Computed values

MnGe4Te2 [P-3m1] by r²SCAN+rVV10 -> maximum local magnetic moment 4.27 Bohr magnetons, magnetic polarization J 0.00 T, abs((N_↑ − N_↓)/(N_↑ + N_↓)) at E_F 0.00 %, E(lowest non-FM order) − E(FM) -20 meV per magnetic atom
W6VO12 [R-3] by r²SCANh -> calculated bandgap energy 0.92 eV
NbO2 [P21/c], (011) surface by r²SCAN+rVV10 -> WF 3.69 eV
Al2Ca3Sb4 (100) [C2/c] by r²SCAN -> surface energy 0.54 J/m²